Ti2N [P42/mnm], dissolved La, chemical potentials bounded by the elemental phases or spontaneous vacancy formation, competing compounds not considered
functional: r²SCAN
remark: this method missed its lab check; this route is in doubt
equilibrium activation energy of diffusion by Ti vacancies, from its most stable site (Ti-rich): 5.53 eV
equilibrium activation energy of diffusion by Ti vacancies, from its most stable site (N-rich): 3.33 eV

TiSi2 [Cmcm], dissolved Zr, chemical potentials bounded by the elemental phases or spontaneous vacancy formation, competing compounds not considered
functional: r²SCAN
remark: this method missed its lab check; this route is in doubt
equilibrium activation energy of diffusion by Ti vacancies, from its most stable site (Ti-rich): 8.17 eV
equilibrium activation energy of diffusion by Ti vacancies, from its most stable site (Si-rich): 6.76 eV